Calculated properties

Within r²SCAN, H at the symmetric [1-100] tilt grain boundary with (11-23) boundary plane in hcp Ru (preferred segregation site, areal solute density 1/0.83 nm⁻²) is found to have a nearest Ru neighbour distance from the H solute of 1.83 Å, a Bader charge on the H solute atom of -0.18 e and a V_Voronoi of the H solute of 9.3 Å³.
an interstitial H atom at the coincidence interface formed by the Al3Sc(111) and Ru(0001) surfaces (most favourable solute site, one atom per 0.87 nm² of interface, 3:13 surface-cell matching, twisted by 16.1°, Ru lattice strained 2.7% and 2.7%) was studied in r²SCAN (remark: an idealized interface, with no sites tried inside the Ru), where its nearest Ru neighbour distance from the H solute equals 1.80 Å, its nearest Al neighbour distance from the H solute equals 2.12 Å, its nearest Sc neighbour distance from the H solute equals 2.20 Å, its Bader charge on the H solute atom equals -0.39 e and its V_Voronoi of the H solute equals 8.7 Å³.
Within r²SCAN, interstitial H at the metastable form of the coincidence interface of RuAl(110) with O-terminated α-quartz SiO2(0001) (most stable site, solute coverage 1 atom per 1.26 nm², 10:6 coincidence cell, 0° rotation, SiO2 strained 1.1% and -1%) (remark: an idealized interface, with no sites tried inside the SiO2; the partner has distorted; the clean interface may be only metastable; may not be fully relaxed; the host has moments that may be an artifact; the interface was relaxed in a higher electronic state) is found to have a nearest Ru neighbour distance from the H solute of 1.66 Å, a nearest Al neighbour distance from the H solute of 1.89 Å, a Bader charge on the H solute atom of -0.41 e and a V_Voronoi of the H solute of 16.6 Å³.
Within r²SCAN, hydrogen interstitial impurity at the Σ3 (111)[1-10] symmetric tilt grain boundary of CsCl-type RuAl (preferred segregation site, areal solute density 1/0.62 nm⁻²) is found to have a nearest Ru neighbour distance from the H solute of 1.68 Å, a nearest Al neighbour distance from the H solute of 1.90 Å, a Bader charge on the H solute atom of -0.52 e and a V_Voronoi of the H solute of 7.8 Å³.